Calculated properties

dried a-SiO2 substrate with strained Si exposed at the surface and free OH at 1.4 groups/nm², reaction Hf(NMe2)4 → HfC4H12N2* + C2H6N* + C2H6N* (Hf(NMe2)4 = tetrakis(dimethylamido)hafnium) at a full inhibitor layer of butanethiol (bound by BuSH → C4H9S* + H*; 0.7 per nm²), 1.45 nm² cell; HSE06-D3(BJ)//r2SCAN+rVV10 (remark: not checked against measurements; an unconfirmed saddle; one patch of a glass that a learned potential made; the slab has a lower form); ΔE‡ relative to the separated reactants -1.11 eV; ΔE‡ (from the adsorbed state) 1.05 eV